Calculated properties

| Compound | Space group | System | experiment | Theory | Remark | Result |
|---|---|---|---|---|---|---|
| In2CdS2Se2 | C2, monoclinic | Te_S, 1 in 10 | - | r²SCAN | - | lattice constant a 8.248 Å; unit-cell edge length b 11.47 Å; lattice parameter c 5.848 Å; average distance from the dopant site to its 3 nearest neighbors 2.788 Å; volume change per atom 1.788 % |
| L12 CrPt3 | Pm-3m | Ag substituting for Cr, 1 in 8 | - | r²SCAN | - | lattice constant a 3.904 Å; average distance from the dopant site to its 12 nearest neighbors 2.809 Å; volume change per atom 0.746 % |
| actinium oxybromide | P4/nmm, tetragonal | - | a = 4.28, c = 7.41 Å | r²SCAN | - | lattice constant a 4.308 Å; lattice parameter c 7.598 Å |
| SiGe | R3, rhombohedral | As_Ge (next to 2 Ge and 2 Si), 1 in 16 | - | r²SCAN | - | lattice constant a 9.609 Å; lattice parameter c 5.890 Å; average distance from the dopant site to its 4 nearest neighbors 2.480 Å; volume change per atom 0.159 % |
| AlSc3N2 | P63/mmc, hexagonal | B_N, 1 in 16 | - | r²SCAN | - | lattice constant a 3.213 Å; lattice parameter c 19.80 Å; average distance from the dopant site to its 6 nearest neighbors 2.290 Å; volume change per atom 1.526 % |
| hexagonal Gd2O3 | P-3m1 | Nb substituting for Gd, 1 in 12 | - | PBEsol | doubtful | lattice constant a 3.687 Å; lattice parameter c 5.774 Å; average distance from the dopant site to its 7 nearest neighbors 2.225 Å; volume change per atom -1.831 % |
| AlAu14Mg | P4/mmm, tetragonal | - | - | r²SCAN | - | lattice constant a 5.800 Å; lattice parameter c 8.213 Å |
| SnCdK2S4 | I-4, tetragonal | - | SnCdK2S4 (monoclinic): density = 3.209 g/cm³ (calculated from lattice parameters, X-ray) | HSE06 | - | lattice constant a 7.236 Å; lattice parameter c 9.042 Å; calculated density 3.069 g/cm3; average nearest-neighbor distance 2.616 Å; minimum interatomic distance 2.398 Å |
| GaAl3P3Sb | P3m1 | - | - | r²SCAN | - | lattice constant a 3.977 Å; lattice parameter c 13.15 Å |
| SnGe7SeTe7 | P1 | - | - | PBEsol | - | lattice constant a 4.166 Å; unit-cell edge length b 7.378 Å; lattice parameter c 14.46 Å |
| Ga2Zn2Ca2Ba | R-3m, rhombohedral | - | - | r²SCAN | - | lattice constant a 4.593 Å; lattice parameter c 30.85 Å; calculated density 4.310 g/cm3; average nearest-neighbor distance 2.893 Å; minimum interatomic distance 2.652 Å |
| Ag2GeS3 | Cmc21, orthorhombic | Re_Ge, 16.7% Re | - | HSE06 | - | lattice constant a 11.92 Å; unit-cell edge length b 7.079 Å; lattice parameter c 6.459 Å; average distance from the dopant site to its 4 nearest neighbors 2.236 Å; volume change per atom 0.049 % |
| ZrSc3 | C2/m, monoclinic | - | - | r²SCAN | - | lattice constant a 6.531 Å; unit-cell edge length b 6.530 Å; lattice parameter c 9.632 Å |
| LiSr2Fe2N3 | C2/c | Co substituting for Fe, 1 in 8 | - | HSE06 | - | lattice constant a 6.610 Å; unit-cell edge length b 11.44 Å; lattice parameter c 6.613 Å; average distance from the dopant site to its 3 nearest neighbors 1.920 Å; volume change per atom -0.385 % |
| CuCaSrGe2Si | Fmmm, orthorhombic | Ti_Ca, 1 in 4 | - | r²SCAN | - | lattice constant a 8.236 Å; unit-cell edge length b 8.854 Å; lattice parameter c 14.22 Å; average distance from the dopant site to its 12 nearest neighbors 3.154 Å; volume change per atom -2.841 % |
| Cu2ZnSiS4 | Pmn21 | Pb substituting for Cu, 1 in 8 | - | r²SCAN | - | lattice constant a 7.298 Å; unit-cell edge length b 6.607 Å; lattice parameter c 6.222 Å; average distance from the dopant site to its 4 nearest neighbors 2.821 Å; volume change per atom 4.669 % |